According to HSE06 with independent particles, at long wavelengths, monoclinic MgTeO4 (P21/c, no. 14) (wavelength: 193) has a HSE06 independent-particle refractive index in the long-wavelength limit of 1.86 and a static-limit birefringence Δn(0) at the HSE06 independent-particle level of 0.064.

According to HSE06 with independent particles, at long wavelengths, monoclinic ScKGe2O6 (C2/c, no. 15) (wavelength: 589) has a HSE06 independent-particle refractive index in the long-wavelength limit of 1.73 and a static-limit birefringence Δn(0) at the HSE06 independent-particle level of 0.043.